Simulation summary

ordered Cs₀.₅Li₀.₅ScO₂ [R3m] / r2SCAN / formation energy -2.96 eV per atom